Computed values

The Sn$_\text{Si}$–Fe$_\text{i}$ pair in diamond cubic Si (charge +1, spin 3/2, about C2v symmetry, nucleus: Si with 4 Si at 2.34 to 2.36 Å, 4.55 Å from the atom with the most spin, mean of 4 alike) was studied in r2SCAN on HSE06 geometries (remark: the isotropic part lacks core polarization), where its isotropic ²⁹Si hyperfine coupling a equals -3.70 MHz and its axial ²⁹Si hyperfine coupling b (A∥ = a + 2b) equals -0.55 MHz.